According to HSE06 on r²SCAN geometries, a Zn atom (bonded to 4 O; 3.49 Å from the defect) at interstitial H (charge -1; as H on metal; nearest metals Zn at 1.7 Å, Zn at 1.7 Å, Zn at 2.1 Å, Zn at 2.6 Å and In at 3.1 Å) in amorphous ternary oxide containing indium and zinc in a mole ratio of 1 to 5 (remark: such values missed their lab check; a learned potential made the glass; usually not the lowest form at this charge) has a zinc-67 quadrupolar coupling C_Q of 12.5 MHz.
At the r2SCAN level, a Zn atom (bonded to 4 O at 1.94 to 2.05 Å) (the lower in coupling of 2 such) in amorphous InGaZnO_x (In/Ga/Zn molar ratio 1/3/6) (defect-free, quenched sample 7) (remark: such values missed their lab check; a learned potential made the glass) shows a zinc-67 quadrupolar coupling C_Q of 9.4 MHz and a quadrupolar asymmetry parameter ηQ of 0.82.
According to LAK on r²SCAN geometries, a Zn atom (neighbours O at 1.90, 1.91 and 1.93 Å; nearest metal Zn at 2.97 Å; 2.21 Å from the defect) at an O vacancy (charge +2; the missing O was bonded to 3 In and 1 Zn; nearest metals In at 2.2 Å, Zn at 2.2 Å, In at 2.5 Å, In at 2.5 Å and Zn at 3.2 Å) in amorphous In-Zn oxide (In:Zn = 1:2) (remark: such values missed their lab check; a learned potential made the glass; includes a lasting rearrangement of the glass) has a zinc-67 quadrupolar coupling C_Q of 49.4 MHz and a quadrupolar asymmetry parameter ηQ of 0.22.
According to HSE06 on r²SCAN geometries, a Zn atom (bonded to 5 O; 4.00 Å from the defect) at an O vacancy holding one H (charge +1; as H on metal; the missing O was bonded to 1 In and 2 Ga; nearest metals Ga at 1.9 Å, Ga at 2.2 Å, In at 2.8 Å, In at 3.4 Å and In at 3.5 Å) in amorphous InGaZnO_x (In/Ga/Zn molar ratio 3/1/1) (remark: such values missed their lab check; a learned potential made the glass) has a zinc-67 quadrupolar coupling C_Q of -18.9 MHz.
At the HSE06 on r²SCAN geometries level, a Zn atom (neighbours O at 1.92, 2.06 and 2.28 Å; H at 1.55 Å; nearest metal Zn at 3.26 Å; 1.55 Å from the defect) at interstitial H (charge -1; as H on metal; nearest metals Zn at 1.6 Å, Ga at 2.9 Å, Zn at 3.0 Å, Zn at 3.2 Å and Ga at 3.4 Å) in amorphous Ga-Zn oxide (Ga:Zn = 1:2) (remark: such values missed their lab check; a learned potential made the glass; usually not the lowest form at this charge) shows a zinc-67 quadrupolar coupling C_Q of -38.7 MHz and a quadrupolar asymmetry parameter ηQ of 0.63.
At the r2SCAN level, a Zn atom (bonded to 4 O at 1.96 to 2.06 Å) in amorphous Ga-Zn oxide (Ga:Zn = 1:5) (defect-free, quenched sample 3) (remark: such values missed their lab check; a learned potential made the glass) shows a zinc-67 quadrupolar coupling C_Q of -19.3 MHz and a quadrupolar asymmetry parameter ηQ of 0.77.
At the r2SCAN level, a Zn atom (bonded to 5 O; 3.79 Å from the defect) at an O vacancy holding one H (charge -1; as H on metal; the missing O was bonded to 2 In, 1 Ga and 1 Zn; nearest metals Ga at 2.1 Å, In at 2.2 Å, Zn at 2.2 Å, In at 2.4 Å and Zn at 3.2 Å) in amorphous InGaZnO_x (In/Ga/Zn molar ratio 1/3/2) (remark: such values missed their lab check; a learned potential made the glass; it may ionize in a larger cell; metals trap two of the electrons, and in HSE06 such forms are almost never as stable as charge +1) shows a zinc-67 quadrupolar coupling C_Q of 26.3 MHz and a quadrupolar asymmetry parameter ηQ of 0.35.
At the HSE06 on r²SCAN geometries level, a Zn atom (bonded to 4 O; 3.30 Å from the defect) at an O vacancy (charge +2; the missing O was bonded to 2 In and 2 Zn; nearest metals Zn at 2.1 Å, In at 2.2 Å, In at 2.3 Å, Zn at 2.5 Å and Ga at 2.7 Å) in amorphous InGaZnO4 (cooled at 3 K/ps) (remark: such values missed their lab check; a learned potential made the glass; includes a lasting rearrangement of the glass) shows a zinc-67 quadrupolar coupling C_Q of 21.2 MHz.
At the LAK on r²SCAN geometries level, a Zn atom (bonded to 5 O; 2.95 Å from the defect) at interstitial H (charge -1; as a hydroxyl; nearest metals Zn at 2.3 Å, Zn at 2.4 Å, Ga at 2.6 Å, Zn at 2.9 Å and Ga at 2.9 Å) in amorphous ternary oxide containing gallium and zinc in a mole ratio of 1 to 1 (remark: such values missed their lab check; a learned potential made the glass; metals trap two of the electrons; includes a lasting rearrangement of the glass) shows a zinc-67 quadrupolar coupling C_Q of -17.1 MHz.
At the LAK on r²SCAN geometries level, a Zn atom (bonded to 4 O; 3.79 Å from the defect) at an O vacancy holding two H (charge 0; as two H on metals; the missing O was bonded to 1 In and 2 Zn; nearest metals Zn at 2.0 Å, In at 2.1 Å, Zn at 2.3 Å, In at 3.4 Å and In at 3.4 Å) in amorphous ternary oxide containing indium and zinc in a mole ratio of 2 to 1 (remark: such values missed their lab check; a learned potential made the glass; the sign means little, as η is near 1) shows a zinc-67 quadrupolar coupling C_Q of -13.4 MHz.
At the r2SCAN level, a Zn atom (bonded to 4 O; 3.94 Å from the defect) at an O vacancy with one H 3.6 Å away (charge -1; as H on metal; the missing O was bonded to 1 In, 2 Ga and 1 Zn; the metals nearest to the vacant site are Ga at 1.3 Å, In at 1.7 Å, Zn at 2.7 Å, Ga at 3.1 Å and Zn at 3.3 Å) in amorphous InGaZnO_x (In/Ga/Zn molar ratio 2/1/3) (remark: such values missed their lab check; a learned potential made the glass; metals trap two of the electrons, and in HSE06 such forms are almost never as stable as charge +1) shows a zinc-67 quadrupolar coupling C_Q of 24.8 MHz and a quadrupolar asymmetry parameter ηQ of 0.53.
According to HSE06 on r²SCAN geometries, a Zn atom (bonded to 4 O at 1.88 to 1.99 Å) in amorphous InGaZnO_x (In/Ga/Zn molar ratio 1/1/4) (defect-free, quenched sample 6) (remark: such values missed their lab check; a learned potential made the glass) has a zinc-67 quadrupolar coupling C_Q of -17.5 MHz.